At the PBEsol on rescaled r²SCAN geometries level, an unsupported 0.37-nm-thick nanosheet with (10$\bar{1}$0) faces, made of hexagonal niobium disilicide [P6$_2$22] ([0001] transport at 300 K, 5-atomic-layer slab with two Si-terminated surfaces, each cleaved 0.66 Å above the underlying Si layer) (remark: not checked against measurements) shows a ballistic conductance per width (Fermi level shifted by +0.2 eV) of 2.55 G₀/nm.
According to DFT-r2SCAN, an unsupported 3.12-nm-thick nanosheet with (001) faces, made of tetragonal tungsten silicide [I4/mmm] (24 atomic layers thick, terminated on each side by Si 1.29 Å above the next W plane before relaxation, current in the [010] direction at 300 K) (remark: not checked against measurements) has a ballistic conductance per width of 8.01 G₀/nm, a ballistic conductance per cross-sectional area of 0.199 ×10¹⁵ S/m², a ratio to the bulk's ballistic conductance per area of 1.54 and a ratio to the bulk's conductivity (at the same constant relaxation time) of 1.26.
At the PBEsol on rescaled r²SCAN geometries level, an unsupported 1.25-nm-thick nanosheet with (110) faces, made of cubic osmium monosilicide [Pm$\bar{3}$m] (number of atomic layers: 6, T: 300 K, transport axis: [1$\bar{1}$0]) (remark: not checked against measurements) shows a ballistic conductance per width (Fermi level shifted by -0.2 eV) of 9.51 G₀/nm, a ballistic conductance per width (Fermi level shifted by -0.1 eV) of 8.39 G₀/nm, a ballistic conductance per width (Fermi level shifted by +0.1 eV) of 6.28 G₀/nm and a ballistic conductance per width (Fermi level shifted by +0.2 eV) of 5.22 G₀/nm.
At the PBEsol on rescaled r²SCAN geometries level, an unsupported 1.21-nm-thick nanosheet with (010) faces, made of orthorhombic palladium monosilicide [Pnma] (number of atomic layers: 7, T: 300 K, transport axis: [100]) (remark: not checked against measurements) shows a ballistic conductance per width of 8.84 G₀/nm, a ballistic conductance per cross-sectional area of 0.571 ×10¹⁵ S/m², a ratio to the bulk's ballistic conductance per area of 0.944 and a ratio to the bulk's conductivity (at the same constant relaxation time) of 0.626.
According to PBEsol + non-self-consistent spin-orbit coupling on rescaled r²SCAN geometries, an unsupported 2.85-nm-thick nanosheet with (001) faces, made of tetragonal tantalum monophosphide [I4$_1$md] (asymmetric slab of 20 atomic layers, Ta-terminated top surface, 300 K, transport along the higher-conductivity in-plane <100> direction) (remark: not checked against measurements; functionals differ widely on its moments) has a ballistic conductance per width (Fermi level shifted by -0.2 eV) of 13.8 G₀/nm, a ballistic conductance per width (Fermi level shifted by -0.1 eV) of 12.9 G₀/nm, a ballistic conductance per width (Fermi level shifted by +0.1 eV) of 9.26 G₀/nm and a ballistic conductance per width (Fermi level shifted by +0.2 eV) of 7.19 G₀/nm.
At the PBEsol + non-self-consistent spin-orbit coupling on rescaled r²SCAN geometries level, an unsupported 1.7-nm-thick nanosheet with (100) faces, made of cubic purple gold [Fm$\bar{3}$m] (11-atomic-layer slab, Al termination on both surfaces, 300 K, current ∥ [001]) (remark: not checked against measurements) shows a ballistic conductance per width (Fermi level shifted by -0.2 eV) of 14.4 G₀/nm, a ballistic conductance per width (Fermi level shifted by -0.1 eV) of 15.0 G₀/nm, a ballistic conductance per width (Fermi level shifted by +0.1 eV) of 14.1 G₀/nm and a ballistic conductance per width (Fermi level shifted by +0.2 eV) of 13.8 G₀/nm.
At the RPBE on rescaled PBEsol geometries level, an unsupported 0.68-nm-thick nanosheet with (111) faces, made of cubic platinum [Fm$\bar{3}$m] (3 atomic planes, ordered array of 7.5 O adatoms per nm² on the upper surface, at 300 K, current flow in the [1$\bar{2}$1] direction) (remark: not checked against measurements) shows a ballistic conductance per width of 8.64 G₀/nm, a ballistic conductance per cross-sectional area of 0.969 ×10¹⁵ S/m², a ratio to the bulk's ballistic conductance per area of 0.475, a ratio to the bulk's conductivity (at the same constant relaxation time) of 0.330 and a ratio to the clean film's ballistic conductance (along the same crystal direction) of 0.565.
At the RPBE on rescaled r²SCAN geometries level, a free-standing 1.09 nm thick (001) film of HfSi2 [Cmcm] (6 atomic layers, 300 K, current along [1-10]) (remark: not checked against measurements) shows a ballistic conductance per width (Fermi level shifted by -0.2 eV) of 5.12 G₀/nm, a ballistic conductance per width (Fermi level shifted by -0.1 eV) of 4.53 G₀/nm, a ballistic conductance per width (Fermi level shifted by +0.1 eV) of 4.14 G₀/nm and a ballistic conductance per width (Fermi level shifted by +0.2 eV) of 3.55 G₀/nm.
According to PBEsol on rescaled r²SCAN geometries, a free-standing 0.75 nm thick (101) film of W2N [I41/amd] (12 atomic layers, both faces W-terminated and cut 0.94 Å above the next N/W layer, 300 K, current along [1-1-1]) (remark: not checked against measurements; functionals differ widely on its moments) has a ballistic conductance per width (Fermi level shifted by -0.2 eV) of 4.47 G₀/nm, a ballistic conductance per width (Fermi level shifted by -0.1 eV) of 4.18 G₀/nm, a ballistic conductance per width (Fermi level shifted by +0.1 eV) of 4.71 G₀/nm and a ballistic conductance per width (Fermi level shifted by +0.2 eV) of 3.27 G₀/nm.
According to DFT-r2SCAN, a free-standing 1.87 nm thick (01-11) film of Ta2N [P-3m1] (24 atomic layers, both faces Ta-terminated and cut 0.18 Å above the next N layer, 300 K, current along [2-1-10]) (remark: not checked against measurements) has a ballistic conductance per width of 14.8 G₀/nm, a ballistic conductance per cross-sectional area of 0.614 ×10¹⁵ S/m², a ratio to the bulk's ballistic conductance per area of 0.873 and a ratio to the bulk's conductivity (at the same constant relaxation time) of 0.592.
According to DFT-r2SCAN, a free-standing 1.05 nm thick (001) film of Ni2Si [Pnma] (18 atomic layers, both faces Ni-terminated and cut 0.64 Å above the next Si layer, 300 K, current along [100]) (remark: not checked against measurements) has a ballistic conductance per width (Fermi level shifted by -0.2 eV) of 5.98 G₀/nm, a ballistic conductance per width (Fermi level shifted by -0.1 eV) of 6.95 G₀/nm, a ballistic conductance per width (Fermi level shifted by +0.1 eV) of 6.44 G₀/nm and a ballistic conductance per width (Fermi level shifted by +0.2 eV) of 6.85 G₀/nm.
At the RPBE on rescaled r²SCAN geometries level, an unsupported 0.71-nm-thick nanosheet with (111) faces, made of cubic elemental silver [Fm$\bar{3}$m] (3 atomic planes, ordered array of 6.9 H adatoms per nm² on the upper surface, at 300 K, current flow in the [10$\bar{1}$] direction) (remark: not checked against measurements) shows a ballistic conductance per width (Fermi level shifted by -0.2 eV) of 4.71 G₀/nm, a ballistic conductance per width (Fermi level shifted by -0.1 eV) of 4.63 G₀/nm, a ballistic conductance per width (Fermi level shifted by +0.1 eV) of 4.80 G₀/nm and a ballistic conductance per width (Fermi level shifted by +0.2 eV) of 5.37 G₀/nm.
According to DFT-r2SCAN, an unsupported 1.66-nm-thick nanosheet with (101) faces, made of orthorhombic iridium monosilicide [Pnma] (24 atomic layers thick, terminated on each side by Ir 0.21 Å above the next Si plane before relaxation, current in the [10$\bar{1}$] direction at 300 K) (remark: not checked against measurements; magnetic here, unlike the bulk, perhaps spuriously; functionals differ widely on its moments) has a ballistic conductance per width of 4.99 G₀/nm, a ballistic conductance per cross-sectional area of 0.233 ×10¹⁵ S/m², a ratio to the bulk's ballistic conductance per area of 0.898, a ratio to the bulk's conductivity (at the same constant relaxation time) of 0.740 and a share of the ballistic conductance in the majority spin channel of 49 %.
According to DFT-r2SCAN, an unsupported 1.31-nm-thick nanosheet with (110) faces, made of tetragonal Al$_3$Ru$_2$ [I4/mmm] (number of atomic layers: 6, T: 300 K, transport axis: [1$\bar{1}$$\bar{1}$]) (remark: not checked against measurements) has a ballistic conductance per width (Fermi level shifted by -0.2 eV) of 5.65 G₀/nm, a ballistic conductance per width (Fermi level shifted by -0.1 eV) of 6.19 G₀/nm, a ballistic conductance per width (Fermi level shifted by +0.1 eV) of 6.38 G₀/nm and a ballistic conductance per width (Fermi level shifted by +0.2 eV) of 5.62 G₀/nm.
At the PBEsol + non-self-consistent spin-orbit coupling on rescaled r²SCAN geometries level, an unsupported 1.8-nm-thick nanosheet with (100) faces, made of cubic hafnium mononitride [Fm$\bar{3}$m] (number of atomic layers: 8, T: 300 K, transport axis: [001]) (remark: not checked against measurements) shows a ballistic conductance per width of 20.9 G₀/nm, a ballistic conductance per cross-sectional area of 0.901 ×10¹⁵ S/m², a ratio to the bulk's ballistic conductance per area of 0.859 and a ratio to the bulk's conductivity (at the same constant relaxation time) of 0.754.
According to PBEsol + non-self-consistent spin-orbit coupling on rescaled r²SCAN geometries, a free-standing 0.29 nm thick (110) film of Ta2Si [I4/mcm] (3 atomic layers, both faces Ta-terminated and cut 0.75 Å above the next Si layer, 300 K, current along [001]) (remark: not checked against measurements; the relaxation wasn't fully converged; functionals differ widely on its moments) has a ballistic conductance per width (Fermi level shifted by -0.2 eV) of 4.07 G₀/nm, a ballistic conductance per width (Fermi level shifted by -0.1 eV) of 3.98 G₀/nm, a ballistic conductance per width (Fermi level shifted by +0.1 eV) of 3.71 G₀/nm and a ballistic conductance per width (Fermi level shifted by +0.2 eV) of 3.14 G₀/nm.